Simulation summary

Q: What does PBEsol give for the (0001) surface of scandium(III) oxide (Sc2O3) (R-3c, no. 167) (film thickness 7.2 Å)?
A: The CBM depth below vacuum is 3.54 eV.

Task: estimate the revPBE result for the (111) surface of Fe3Ge (Pm-3m) (8.3 Å film) (remark: doubtful: it includes the strain energy of another functional's geometry).
Answer: γ_surf 1.30 J/m^2

Q: What does r²SCAN+rVV10 give for a PdNiGaAs(010) slab (Pmn2_1, no. 31) (film thickness 16.9 Å)?
A: The WF is 4.98 eV.

Q: What does PBE give for LaAl2GaO6 (R3, no. 146)?
A: The computed band gap is 3.98 eV.